Compound, Symmetry, System, Functional, Surface energy [J/m²]
Y3Hf2N4, C2/m, (001) surface, r2SCAN, 1.94
HfMoN2, Pnma, (112) surface, r2SCAN, 2.01